crystal  symmetry  case  theory  remark  electron effective mass [electron masses]
Rb2KNaCu2P2  #6  -  PBEsol  -  0.43
Mg2AlSbN4  Pmn21  -  r2SCAN  -  0.25
CdClI  P21/m  -  r2SCAN+D3(BJ)  -  0.33
CoIn2TiO6  #146  -  PBEsol  doubtful: the gap is so narrow that the bands may be inverted  3.26
CsAlAsH  P3m1  -  TM  -  0.43
C5H5ClIAs  P21/m  at 1 GPa  PBEsol+D3(BJ)  doubtful  1.63
C12H16NiO2S8  #2  -  LDA  doubtful  2.73
In7AsSb6  I-4m2  -  HSE06  doubtful: the gap is so narrow that the bands may be inverted  0.01
H8N2ClF  #216  -  HSE06  -  0.45
C18H12N2O2  #5  -  rVV10  -  3.56
GeAs4STe6  P-3m1  -  rev-vdW-DF2  -  0.09
SrHOCl  #186  +1.5% biaxial strain parallel to (11-20)  r2SCAN  -  0.42
half-Heusler TiPtGe  #216  -  MS2  -  0.58
C18H8N4O2  #12  -  vdW-DF3-opt2  doubtful  1.31
BaSrHf2O6  #121  -  r2SCAN  -  0.60
Sr2GeS3  C2/c  -  PBEsol  -  0.56